DFT results

compound	symmetry	method	result
C5H10N3O4P	P-1	r2SCAN+rVV10	m<sub>e</sub>* 5.20 m₀
monoclinic Na<sub>3</sub>In(PO<sub>4</sub>)<sub>2</sub>	#14	r2SCAN meta-GGA	energy separation between the two highest valence bands 0.00 eV